Computed values

Within r²SCAN, La2Zn6Ge3 [P-62m, No. 189] is found to have an energy relative to competing phases of -18 meV per atom and a density of states at the Fermi energy of 0.10 per eV per atom.
SnW2O8 [P2/c, No. 13] was studied in r²SCAN, where its ρ equals 7.54 g/cm³, its energy relative to competing phases equals 67 meV per atom and its atomization energy per atom equals 5.94 eV per atom.
MoOsB4 [P-6m2, No. 187] was studied in r²SCAN, where its formation energy equals -0.3 eV per atom.
Within Eliashberg theory (on r²SCAN's linear response, with PBEsol's spin-orbit correction), Ti4ReN2 [I4/mmm, No. 139] (spin-orbit: if heavy) is found to have a r2SCAN superconducting coherence length in the clean limit, including any spin-orbit correction of 3395 nm and a r2SCAN λ⟨ω²⟩ with spin-orbit correction where applied of 530 meV².
Ti5Ge2N8 [R-3m, No. 166] was studied in r²SCAN, where its modulus of elasticity in shear equals 97 GPa and its elastic modulus (E) equals 232 GPa.
Cs2Rb2Mg3Br4Cl6 [Cmce, No. 64] was studied in HSE, where its calculated minimum vertical gap between the valence and conduction bands equals 5.85 eV and its calculated band-gap energy (incl. SOC) equals 5.69 eV.
Within HSE06, on the structure from r²SCAN+U+rVV10, of the electrons alone, at long wavelengths, CuTiF6 [P2/c, No. 13] is found to have a refractive index n of 1.602 and a double refraction of 0.032.
Within HSE, GdYH2O2 [P4/nmm, No. 129] is found to have a calculated minimum vertical gap between the valence and conduction bands of 3.57 eV and a calculated band-gap energy (incl. SOC) of 3.24 eV.